formula, case, theory, remark, activation barrier from the separately adsorbed reactants [eV]
reaction Sc(Me-amd)* + H* → Sc* + HMe-amd* on Al/Sc-terminated Al3Sc(111), "HMe-amd: N,N'-dimethylacetamidine, Me-amd: N,N'-dimethylacetamidinate", r2SCAN+rVV10//rev-vdW-DF2, "the same calculation in rev-vdW-DF2 missed its lab check; the saddle is only one stage's, and another may be higher; the barrier may be too low, as DFT didn't follow the whole path; DFT didn't follow the whole path", 2.63
reaction Ru(PhEt)(chd)* + O* → Ru(cyclo[C(CHCH3)CHCHCHCHCH])(chd)* + OH* on Ru(0001) precovered with 5.0 O per nm², "1.59 nm² cell, PhEt: ethylbenzene, chd: 1,3-cyclohexadiene", optB88-vdW//rev-vdW-DF2, the same calculation in rev-vdW-DF2 missed its lab check on clean surfaces' barriers, 1.47